DFT results

| Crystal | Space group | System | Functional | Remark | Result |
|---|---|---|---|---|---|
| La8Ge5Bi | I-4, no. 82 | Ga_Ge defect (site 1 of 2), 1/10 substitution | HSE12s+SOC | - | near-Fermi-level density of states (DOS, window half-width ≈ 0.4 eV) 0.497 states/eV per atom |
| Ti4VAl2C3 | R3m, no. 160 | N_C defect (site 2 of 3), 1/12 substitution | r2SCAN+D3(BJ) | doubtful: it includes the strain energy of another functional's geometry | substitution energy -2.29 eV |
| Mg2Cd2S2TeSe | Pm, no. 6 | - | MACE-MPA-0 (machine-learned potential) | - | average volume per atom 28.4 Å^3/atom |
| RuPt4Pd | P4/mmm | - | r2SCAN | - | elastic tensor component C33 348.5 GPa; elastic tensor component C44 96.55 GPa; Poisson's ratio (Hill) 0.343; longitudinal wave velocity of the polycrystalline aggregate 4.599 km s⁻¹; transverse wave speed c_T in a polycrystalline solid 2.249 km s⁻¹; Debye temperature from elastic constants 305.6 K |
| Mg3YZn3 | P63/m | neutral Mg-on-Y antisite, 28-atom cell | HSE06 | - | near-Fermi-level density of states (DOS, window half-width ≈ 0.4 eV) 0.342 states/eV per atom |
| V3Ru | Cmcm, no. 63 | (001) surface plane, film thickness 10.4 Å | vdW-DF3-opt1 | - | electron work function 4.80 eV |
| NaMg2AlS4 | I-42m, no. 121 | Si_Al defect, 1/8 substitution | HSE06 | - | substitution energy 3.55 eV |
| Ca2NCl (calcium nitride chloride) | P6_3/mmc, no. 194 | (11-20) surface plane, film thickness 5.4 Å | HISS | - | E_vac − E_CBM 1.78 eV |